SnCdAg2Se4 (101) surface (I-4) by r²SCAN+rVV10 -> surface energy γ 0.42 J/m2
Hf3UC4 (100) surface (Pm-3m) by DFT-PBEsol -> surface energy γ 1.69 J/m2
SnTiB2O3N2 (0001) surface (P312) by DFT-r2SCAN -> surface energy γ 0.02 J/m2
PdLu (010) surface (Cmcm) by r²SCAN+rVV10 -> surface energy γ 1.35 J/m2